First-principles data

- Ti_Co at the Σ5 (310)[001] STGB in fluorite-type CoSi2, solute coverage of 1.12 nm⁻²: PBEsol + Landauer transport (remark: the same calculation in r2SCAN missed its lab check on pure metals' clean boundaries; a lower structure may exist; a lower, rearranged form isn't counted; may not be converged) segregation-induced change in GB specific resistance 0.17 fΩ m², RA 2.40 fΩ m², average electron reflection coefficient 66.0 %, Landauer conductance per unit area 0.2750 ×10¹⁵ S/m²
- N segregated to the Σ17 (530)[001] symmetrical tilt grain boundary in body-centered cubic W, interstitial solute, N/A = 3.42 nm⁻²: PBEsol + Landauer transport (remark: the same calculation in r2SCAN missed its lab check on pure metals' clean boundaries; the solute changed the boundary's structure; the functionals differ widely on the added resistance; may not be converged) segregation-induced change in GB specific resistance 0.010 fΩ m², RA 1.41 fΩ m², average electron reflection coefficient 56.5 %, Landauer conductance per unit area 0.4006 ×10¹⁵ S/m²
- Cu at the Σ5 (001) twist grain boundary in fcc Al, substituting for Al, 1.25 solute atoms per nm²: r²SCAN + Landauer transport (remark: this method missed its lab check on pure metals' clean boundaries; the solute changed the boundary's structure; may not be converged) segregation-induced change in GB specific resistance 0.002 fΩ m², RA 0.284 fΩ m², average electron reflection coefficient 29.4 %, Landauer conductance per unit area 1.035 ×10¹⁵ S/m²
- Cu substituting for Ni at the Σ5 (210)[001] symmetric tilt grain boundary in CsCl-type NiAl, 2.73 solute atoms per nm²: r²SCAN + Landauer transport (remark: this method missed its lab check on pure metals' clean boundaries; may not be converged) segregation-induced change in GB specific resistance 0.047 fΩ m², RA 0.864 fΩ m², average electron reflection coefficient 46.8 %, Landauer conductance per unit area 0.5417 ×10¹⁵ S/m²
- Sn at the Σ7 (321)[-111] symmetric tilt grain boundary in fcc Ir, substituting for Ir, 3.62 solute atoms per nm²: PBEsol + Landauer transport (remark: the same calculation in r2SCAN missed its lab check on pure metals' clean boundaries; may not be converged) segregation-induced change in GB specific resistance 0.145 fΩ m², RA 0.869 fΩ m², average electron reflection coefficient 63.7 %, Landauer conductance per unit area 0.7326 ×10¹⁵ S/m²
- P occupying the Ru sublattice at the Σ9 (221)[1-10] symmetric tilt boundary of CsCl-structured RuAl, solute coverage of 1.25 nm⁻²: PBEsol + Landauer transport (remark: the same calculation in r2SCAN missed its lab check on pure metals' clean boundaries; may not be converged) segregation-induced change in GB specific resistance 0.26 fΩ m², RA 1.08 fΩ m², average electron reflection coefficient 59.8 %, Landauer conductance per unit area 0.5540 ×10¹⁵ S/m²
- cobalt substituted for nickel at the (101) twin boundary in MnP-structured NiSi, solute coverage of 0.99 nm⁻²: LAK + Landauer transport (remark: the same calculation in r2SCAN missed its lab check on pure metals' clean boundaries; a lower structure may exist; the solute hardly binds there; the solute's site lies off the boundary plane; may not be converged) segregation-induced change in GB specific resistance 0.18 fΩ m², RA 1.94 fΩ m², average electron reflection coefficient 54.5 %, Landauer conductance per unit area 0.2814 ×10¹⁵ S/m²
- Ti at the Σ9 (221)[1-10] symmetric tilt grain boundary in bcc Mo, substituting for Mo, 3.36 solute atoms per nm²: LAK + Landauer transport (remark: the same calculation in r2SCAN missed its lab check on pure metals' clean boundaries; may not be converged) segregation-induced change in GB specific resistance -0.090 fΩ m², RA 0.854 fΩ m², average electron reflection coefficient 49.6 %, Landauer conductance per unit area 0.5801 ×10¹⁵ S/m²
- Ta at the Σ13 (431)[-111] symmetric tilt grain boundary in fcc Cu, substituting for Cu, 3.07 solute atoms per nm²: PBEsol + Landauer transport (remark: the same calculation in r2SCAN missed its lab check on pure metals' clean boundaries; may not be converged) segregation-induced change in GB specific resistance 0.515 fΩ m², RA 0.656 fΩ m², average electron reflection coefficient 43.1 %, Landauer conductance per unit area 0.6576 ×10¹⁵ S/m²
- O-decorated Σ9 (114)[1-10] symmetric tilt grain boundary in fcc Rh, interstitial solute, N/A = 3.26 nm⁻²: LAK + Landauer transport (remark: the same calculation in r2SCAN missed its lab check on pure metals' clean boundaries; may not be converged) segregation-induced change in GB specific resistance 0.156 fΩ m², RA 0.555 fΩ m², average electron reflection coefficient 57.0 %, Landauer conductance per unit area 1.028 ×10¹⁵ S/m²
- Ta substituting for Si at the (113) twin boundary in C54 TiSi2, 1.4 solute atoms nm⁻², cell setting with a shortest and c longest: r²SCAN + Landauer transport (remark: this method missed its lab check on pure metals' clean boundaries; may not be converged) segregation-induced change in GB specific resistance 0.060 fΩ m², RA 1.73 fΩ m², average electron reflection coefficient 51.0 %, Landauer conductance per unit area 0.2944 ×10¹⁵ S/m²
- Al at the Σ7 (0001) twist grain boundary in hcp Ru, substituting for Ru, 0.75 solute atoms per nm²: LAK + Landauer transport (remark: the same calculation in r2SCAN missed its lab check on pure metals' clean boundaries; may not be converged) segregation-induced change in GB specific resistance 0.047 fΩ m², RA 0.680 fΩ m², average electron reflection coefficient 53.5 %, Landauer conductance per unit area 0.7872 ×10¹⁵ S/m²